Simulation summary

When Ti at the Σ3 (112)[1-10] symmetric tilt grain boundary in fcc Ir (substituting for Ir 0.5 Å from the boundary plane, one solute atom per 0.72 nm²) is calculated with DFT (r2SCAN) (remark: this method missed its lab check), the segregation energy from a substitutional site in bulk Ir (negative if bound) is 0.36 eV.